Computed values

According to transition-state theory on r²SCAN+rVV10 with PBEsol's prefactor, an isolated Ru adatom at the B step of Ru(0001) (triangular microfacet) whose edge row has Ag in every third site (remark: this method missed its lab check on barriers; the adatom is metastable, as it's lower once it enters or rearranges the surface; the program warned about an electronic state; functionals disagree on its spin; the slab's magnetism may be an artefact; the added element's arrangement is assumed) has a rate per path of descending the step by a hop (25 °C) of 0.00013 s⁻¹, a rate per path of descending the step by a hop (100 °C) of 0.25 s⁻¹, a rate per path of descending the step by a hop (250 °C) of 1400 s⁻¹ and a rate per path of descending the step by a hop (400 °C) of 170000 s⁻¹.

According to transition-state theory on r²SCAN+rVV10, a single W adatom at a close-packed step on vicinal Cu(100) (remark: this method missed its lab check on barriers; the adatom is metastable, as it's lower once it enters or rearranges the surface; functionals disagree on its spin) has a rate per path of descending the step by a hop (25 °C) of 2.6e-07 s⁻¹, a rate per path of descending the step by a hop (100 °C) of 0.0018 s⁻¹, a rate per path of descending the step by a hop (250 °C) of 43 s⁻¹ and a rate per path of descending the step by a hop (400 °C) of 11000 s⁻¹.

According to transition-state theory on RPBE with PBEsol's prefactor, Rh/Rh(111), single adatom at a B-type step with alternating Rh and Ru edge atoms (remark: the same calculation in r2SCAN+rVV10 missed its lab check on barriers; the added element's arrangement is assumed) has a rate per path of descending the step by a hop (25 °C) of 3e+08 s⁻¹, a rate per path of descending the step by a hop (100 °C) of 1.7e+09 s⁻¹, a rate per path of descending the step by a hop (250 °C) of 1.2e+10 s⁻¹ and a rate per path of descending the step by a hop (400 °C) of 3.6e+10 s⁻¹.

At the transition-state theory on r²SCAN+rVV10 level, a single Ag adatom at an A step (with a square microfacet) of Ag(111) (remark: this method missed its lab check on barriers) shows a rate per path of descending the step by a hop (25 °C) of 21000 s⁻¹, a rate per path of descending the step by a hop (100 °C) of 790000 s⁻¹, a rate per path of descending the step by a hop (250 °C) of 4.9e+07 s⁻¹ and a rate per path of descending the step by a hop (400 °C) of 4.8e+08 s⁻¹.

According to transition-state theory on PBEsol with r²SCAN+rVV10's prefactor, a single Mo adatom at a close-packed step on Mo(110) with Sb in every other edge site (remark: the same calculation in r2SCAN+rVV10 missed its lab check on barriers; the adatom is metastable, as it's lower once it enters or rearranges the surface; the added element's arrangement is assumed) has a rate per path of descending the step by a hop (25 °C) of 1.2e-40 s⁻¹, a rate per path of descending the step by a hop (100 °C) of 4.3e-30 s⁻¹, a rate per path of descending the step by a hop (250 °C) of 4.6e-18 s⁻¹ and a rate per path of descending the step by a hop (400 °C) of 2.1e-11 s⁻¹.

According to transition-state theory on r²SCAN+rVV10 with PBEsol's prefactor, Ir/Ir(111), single adatom at a B-type step with alternating Ir and Ru edge atoms (remark: this method missed its lab check on barriers; the slab's magnetism may be an artefact; the added element's arrangement is assumed) has a rate per path of descending the step by a hop (25 °C) of 2.8e+06 s⁻¹, a rate per path of descending the step by a hop (100 °C) of 4e+07 s⁻¹, a rate per path of descending the step by a hop (250 °C) of 8.4e+08 s⁻¹ and a rate per path of descending the step by a hop (400 °C) of 4.5e+09 s⁻¹.